In<sub>4</sub>P<sub>2</sub>AsSb (P-42m), Sn substitutional on Sb (Sn<sub>Sb</sub>), 1 in 4 | r2SCAN | calculated ε(lowest unoccupied) − ε(highest occupied): 0.000 eV
TiVSi<sub>4</sub> (P2/c) | PBE | density of states within about 0.4 eV of the Fermi energy: 0.369 states/eV per atom
PtTe, (10-10)-cut slab, about 7 Å thick | PBEsol | workfunction: 4.6 eV
CaNi<sub>2</sub>Si (P6<sub>3</sub>/mmc), (10-10) slab, 10.3 Å film | PET-OMat-S (machine-learned potential) | E<sub>surf</sub>: 1.6 J/m²